{"formula": "Ti2Rh6B", "sg": "Fm-3m", "case": "(111) surface, 13.5 Å film", "xc": "r²SCAN", "work function φ [eV]": 5.21}
{"formula": "orthorhombic Ti2NbAl9(0 0 1) surface", "sg": "Immm", "case": "5.7 Å film", "xc": "r²SCAN+rVV10+SOC", "work function φ [eV]": 4.47}
{"formula": "hexagonal BaY3Ru(10-10) surface", "sg": "P6_3/mmc", "case": "20.2 Å film", "xc": "r²SCAN+rVV10+SOC", "work function φ [eV]": 2.79}
{"formula": "tetragonal YIrPtSi2(1 0 0) surface", "sg": "P4/nmm", "case": "8.2 Å film", "xc": "r²SCAN", "work function φ [eV]": 4.44}